Computed values

When a surface Hf atom (bonded to 6 O and H; 1.4 Å below the adsorbate-free surface's top heavy atom) beside intact adsorbed SiHMe3 on bare monoclinic-phase HfO₂ (1̄11) substrate (0.76 nm⁻² coverage) is calculated with HSE06 ΔSCF on r2SCAN+rVV10 geometries (remark: its lab check passed, but had no case like this; its calibration, in a metal, may not carry over; less sure for a transition metal in a compound), the binding energy E_b of the hafnium 4f7/2 level with respect to the vacuum level of the surface without adsorbates (calibrated to one measured line) is 21.61 eV.
We ran PBEsol ΔSCF on r2SCAN+rVV10 geometries on a Hf atom (in C8H19HfN2O2; bonded to 2 N and 2 O, and to 2 O of the surface) of the adsorbed product of the step O-Hf(NEtMe)3* + AcOH → O-Hf(NEtMe)2(OAc)* + HNEtMe (earlier: Hf(NEtMe)4 binds at O-H and loses NEtMe as HNEtMe) on α-cristobalite SiO2(101) with 4.9 single silanols per nm² (coverage 0.61 per nm²) (remark: its lab check passed, but had no case like this; its calibration, in a metal, may not carry over; the product may have lower forms; less sure for a transition metal in a compound) and found that its binding energy E_b of the hafnium 4f7/2 level with respect to the vacuum level of the surface without adsorbates (calibrated to one measured line) is 20.78 eV.
We ran r2SCAN ΔSCF on r2SCAN+rVV10 geometries on a Hf atom (bonded to 4 Cl, and to F of the surface) of intact adsorbed HfCl4 on fluorinated anatase TiO₂(101) surface holding 5.2 bridging and 5.2 terminal F per nm² (0.86 nm⁻² coverage) (remark: its lab check passed, but had no case like this; its calibration, in a metal, may not carry over; less sure for a transition metal in a compound) and found that its binding energy E_b of the hafnium 4f7/2 level with respect to the vacuum level of the surface without adsorbates (calibrated to one measured line) is 22.90 eV.
We ran PBEsol ΔSCF on r2SCAN+rVV10 geometries on a Hf atom (in a molecule with no bond to the surface; bonded to 4 N) of intact adsorbed Hf(NEt2)4 on hydroxylated α-Al2O3(0001), with 15.3 bridging OH per nm² (coverage 0.73 per nm²) (remark: its lab check passed, but had no case like this; its calibration, in a metal, may not carry over; less sure for a transition metal in a compound) and found that its binding energy E_b of the hafnium 4f7/2 level with respect to the vacuum level of the surface without adsorbates (calibrated to one measured line) is 19.28 eV.
We ran r2SCAN ΔSCF on r2SCAN+rVV10 geometries on a Hf atom (in C13H17HfO; bonded to O and 10 C, and to O of the surface) of reacted Hf(MeCp)2Me(OMe) (split into C13H17HfO (on O) and CH3 (on Ru)) on Ru(0001) with one hcp-bound O atom per four top-layer Ru atoms (2×2 periodicity) (0.57 nm⁻² coverage) (remark: its lab check passed, but had no case like this; its calibration, in a metal, may not carry over; other products may be lower; less sure for a transition metal in a compound) and found that its Hf 4f7/2 binding energy (referenced to the Fermi level, calibrated to one measured line) is 16.11 eV.
When a Hf atom (in C9H17HfN2; bonded to 2 N and 5 C, and to 2 N of the surface) of reacted HfCp(NMe2)3 (split into C9H17HfN2 (on Al and N) and C2H6N (on Al)) on bare AlN(10-10) (coverage 0.59 per nm²) is calculated with HSE06 ΔSCF on r2SCAN+rVV10 geometries (remark: its lab check passed, but had no case like this; its calibration, in a metal, may not carry over; other products may be lower; less sure, as electrons probably drifted into a level that the hole pulls down; less sure for a transition metal in a compound), the binding energy E_b of the hafnium 4f7/2 level with respect to the vacuum level of the surface without adsorbates (calibrated to one measured line) is 21.58 eV.